PET-OMat-S (machine-learned potential) run on InY4Ga3 in P4/mmm finished: Hill shear modulus = 21.97 GPa, VRH-averaged elastic modulus E = 59.01 GPa, elastic modulus C11 = 114.6 GPa, elastic modulus C12 = 14.37 GPa, elastic modulus C13 = 59.02 GPa, elastic modulus C33 = 68.87 GPa
r2SCAN+rVV10 run on VNi2AgS4 in P-42m, no. 111, +2.4% uniaxial strain along [110] finished: density of states N(E) averaged over approximately E_F ± 0.2 eV = 0.492 states/eV per atom, spin polarisation near the Fermi level = -95.43 %, largest atomic spin magnetic moment = 0.745 Bohr magnetons, E(ε) − E(0) = 0.696 meV per atom, σ (uniaxial, tension positive) = 0.655 GPa
revTPSS run on GaTaHfC in P-3m1, no. 164 finished: density of states N(E) averaged over approximately E_F ± 0.2 eV = 0.283 states/eV per atom
optB86b-vdW run on YLa3TeSe3At4 in Cm, no. 8 (remark: doubtful: it includes the strain energy of another functional's geometry) finished: formation energy per atom = -1.67 eV atom⁻¹